DFT results

compound & symmetry & theory & result & measured \\
\hline
tetragonal Ba₄Sb₅I₂ & I4/mmm & optB86b-vdW & formation energy per atom -1.1 eV/atom & - \\
cubic Rh₂LiGe & Fm-3m & r2SCAN meta-GGA & total magnetic moment per atom 0.0 μ_B/atom & - \\
hexagonal Ca₃SiO & P6₃/mmc & HSE06 hybrid DFT & formation energy per atom -1.5 eV/atom & - \\
hexagonal zinc monoselenide & - & DFT-LDA & formation energy per atom -0.7 eV/atom & ZnSe (cubic, F-43m): formation enthalpy -168 kJ/mol \\
rhombohedral cesium heptafluorotungstate(VI) & R3 & r2SCAN meta-GGA & total magnetic moment per atom 0.0 μ_B/atom & - \\
monoclinic VNbO₅ & P2₁/m & r2SCAN+D4 & volume per atom 13 Å³ per atom & - \\
glaserite-type tripotassium sodium diselenate & - & r2SCAN+rVV10 & static k value 8 & - \\
MoSiP & C2/m & r2SCAN meta-GGA & formation energy per atom -0.4 eV/atom & - \\
tetragonal GaMgSr & P4/nmm & r2SCAN meta-GGA & root-mean-square band velocity at EF 5.48 10⁵ m/s; plasma frequency anisotropy ωp,mid/ωp,min 2.5 & - \\
GeC4 & I41/a & r2SCAN meta-GGA & volume per atom 8 Å³ per atom & - \\
tetragonal RbCl₅ & I4/mmm & r2SCAN+rVV10 & volume per atom 31 Å³ per atom & - \\
CaIn2O4 & C2/m & r2SCAN meta-GGA & me* 0.34 mₑ & - \\
tetragonal SnMgLi₂Te₄ & I-42m & r2SCAN+rVV10 & volume per atom 32 Å³ per atom & - \\
monoclinic ordered ZnSe₀.₅S₁.₅ & P2₁ & HSE06 hybrid DFT & calculated lowest direct bandgap 2.57 eV & - \\
cubic OsTcWSc & F-43m & r2SCAN meta-GGA & electrical resistivity at 300 K 9 uOhm cm & - \\
KGeBrCl2 & P21/m & HSE06 hybrid DFT & calculated lowest direct bandgap 3.99 eV & - \\